According to r2SCAN meta-GGA, Y4Pa3Bi7 (C2/m) has a calculated VBM–CBM gap of 0.00 eV.

At the r2SCAN, against HSE06's band edges level, H at an interstitial site in Cu3ScS3 (R-3) shows a donor level below the CBM of 0.78 eV, an acceptor energy level EA measured from the top of the valence band of 1.17 eV, an ionisation energy of the defect's deepest level with respect to the closer band edge of 0.78 eV and a formation energy of H_i⁺ at the VBM of 1.10 eV.

At the r2SCAN meta-GGA level, KTi6O12 (C2/m) shows an enthalpy of formation of -3.23 eV per atom.

According to r2SCAN meta-GGA, InAlTe2 (I4/mcm) has a ρ of 5.27 g cm⁻³, a decomposition energy ΔEd (compound minus competing phases) of 9 meV atom⁻¹ and a cohesion energy of 3.10 eV per atom.

At the r2SCAN meta-GGA level, Mg5RhPd5Pb(001) (Pmmm) shows a ΔE_ads of undissociated H2S at the r²SCAN level of -0.21 eV.

According to r2SCAN meta-GGA, Hf2Ru5Ga2(11-20) (P-3m1) has an E_surf of 2.15 J m⁻².

At the r2SCAN meta-GGA level, BaCa3Mg8N8 (C2/m) shows a volume per atom of 13.8 Å^3/atom.

According to evGW0, SrCaHf2O6 (P42mc) has a calculated VBM–CBM gap of 6.91 eV.

At the r2SCAN meta-GGA level, ScCo3B2 (P6/mmm) (spin-restricted) shows a shear elastic modulus of 139 GPa and a tensile modulus of 350 GPa.

At the r2SCAN meta-GGA level, Rh5Ge3(01-15) (R-3m) shows an E_surf of 1.73 J m⁻².

At the HSE06 hybrid DFT level, zirconium vanadate (Pa-3) shows a total magnetic moment per atom of 0.00 μB per atom.

At the DFT (PBEsol) level, La3Y2Hf5N10 (C2/m) shows an enthalpy of formation of -1.78 eV per atom.

At the r2SCAN meta-GGA level, scheelite-type calcium molybdate (I41/a) shows a weighted surface energy γ̄ (Wulff shape) of 0.63 J m⁻², an area fraction of the dominant facet family in the Wulff shape of 45 %, an equilibrium crystal shape (ECS) flatness of 1.18, a degree of elongation of the equilibrium particle shape of 1, a Wulff shape sphericity Ψ of 0.94 and an E_f of a 5 nm nanoparticle of -2.689 eV per atom.

At the r2SCAN+U level, lithium manganese silicate (Pmn21) shows a shear elastic modulus of 47 GPa and a tensile modulus of 120 GPa.

According to HSE06 hybrid DFT, EuMn3InAl7Te16 (P1) has a volume per atom of 33.6 Å^3/atom.

According to r2SCANh, TmCu3I6 (P-31m) has a ρ of 5.48 g cm⁻³.

At the r2SCAN meta-GGA level, the (10-12) surface of InBO3 (P-31c) shows a valence band maximum below the vacuum level of 7.21 eV.

At the r2SCAN meta-GGA level, a neutral O vacancy in Rb5Ba3WSb3O16 (P1) (O-rich) shows a ΔEf of 2.03 eV.

At the r2SCAN meta-GGA level, Ti2Mo4CoAl(11-26) (R-3m) shows an E_surf of 2.70 J m⁻².

At the DFT (PBEsol) level, Y2Pt4GaPb(11-20) (P-3m1) shows an E_surf of 1.23 J m⁻².

According to r2SCAN meta-GGA, Ta2MoPb (P4/nmm) has an enthalpy of formation of 0.05 eV per atom.

According to r2SCAN meta-GGA, TiCdAl2As4 (I-4) has an enthalpy of formation of -0.47 eV per atom.

At the r2SCAN+rVV10 level, SrCaN(100) (C2/m) shows a WF of 3.45 eV.

According to HSE06 hybrid DFT, InGa3Sb3As (P63mc) has a total magnetic moment per atom of 0.00 μB per atom.